According to PET-OMat-S (machine-learned potential), CaAl2C2 (P-3m1, #164) has a ΔEf of -0.3 eV atom⁻¹.
According to MACE-MPA-0 (machine-learned potential), ZrTaC2 (P4/mmm, #123) has a ΔEf of -0.8 eV atom⁻¹.
At the r2SCAN+rVV10 level, B2PN (Cm, #8) (remark: doubtful: it includes the strain energy of another functional's geometry) shows a ΔEf of -0.4 eV atom⁻¹.
At the DFT-PBEsol level, Rb2PtSi2 (P-3m1, #164) shows a ΔEf of 0.0 eV atom⁻¹.
According to PET-OMAD-S (machine-learned potential), B3N2Sb (I-4m2, #119) has a ΔEf of 0.0 eV atom⁻¹.
At the DFT-PBEsol level, Ag2PtCl6 (silver chloroplatinate) (Fm-3m, #225) shows a ΔEf of -0.3 eV atom⁻¹.
At the PET-OMAD-S (machine-learned potential) level, YZr3B8 (P6/mmm, #191) shows a ΔEf of -1.0 eV atom⁻¹.
According to DFT-PBEsol, VNb2CN2 (I4/mmm, #139) has a ΔEf of -1.0 eV atom⁻¹.